## LuAgCu4S4 (Pc)
hybrid DFT (HSE06) results
volume: 17.9 Å³ per atom

## Tl5AsS4 (Cm)
r2SCAN+rVV10 results
volume: 29.0 Å³ per atom

## MgBe2Se3 (C2)
DFT (r2SCAN) results
volume: 19.9 Å³ per atom

## Rb2CeBr6 (Fm-3m)
r2SCAN+rVV10 results
volume: 35.3 Å³ per atom

## orthorhombic EuNiO3 perovskite
DFT (r2SCAN) results
volume: 10.7 Å³ per atom

## Ni2CoGa (I4/mmm)
DFT (r2SCAN) results
volume: 11.2 Å³ per atom

## ThI2Br2 (P4bm)
r2SCAN+rVV10 results
volume: 35.6 Å³ per atom

## SiClF3 (R3m)
DFT (r2SCAN) results
volume: 21.5 Å³ per atom